{"formula": "BaNbO₂N", "sg": "P3₁", "xc": "HSE06", "computed smallest direct gap [eV]": 3.02}
{"formula": "RbSr(CO₃)F", "sg": "P6̄m2", "xc": "PBE", "computed smallest direct gap [eV]": 4.16}
{"formula": "Li₃Br₂Cl", "sg": "Cmc2₁", "xc": "HSE06", "computed smallest direct gap [eV]": 6.45}
{"formula": "In₂TeSe₂", "sg": "R3m", "xc": "HSE06", "computed smallest direct gap [eV]": 1.63}
{"formula": "PbZrO₃", "sg": "Amm2", "xc": "HSE06", "computed smallest direct gap [eV]": 3.99}
{"formula": "Tl₂NiMnO₆", "sg": "R3", "xc": "r²SCAN+U", "computed smallest direct gap [eV]": 1.37, "bandgap calculated with spin–orbit coupling (SOC) [eV]": 1.05}
{"formula": "MgCl₂", "sg": "Pnma", "xc": "HSE06", "computed smallest direct gap [eV]": 6.61, "density ρ [g/cm³]": 2.31, "experiment": "MgCl2 (R-3m): band gap 9.2 eV; MgCl2 (chloromagnesite, R-3m): density 2.325 g/cm³"}
{"formula": "alpha-LiMgP", "xc": "HSE06", "computed smallest direct gap [eV]": 3.30}
{"formula": "Na₂(BF₄)F", "sg": "P2₁/c", "case": "nonmagnetic calculation", "xc": "r²SCAN+rVV10", "computed smallest direct gap [eV]": 6.99}
{"formula": "orthorhombic ZnSnN2", "sg": "Pna21", "xc": "HSE06", "computed smallest direct gap [eV]": 1.36}
{"formula": "CsBeBr₃", "sg": "P6₃/mmc", "xc": "HSE06", "computed smallest direct gap [eV]": 5.24}
{"formula": "LaCuZnAsP", "sg": "P3m1", "xc": "HSE06", "computed smallest direct gap [eV]": 1.27}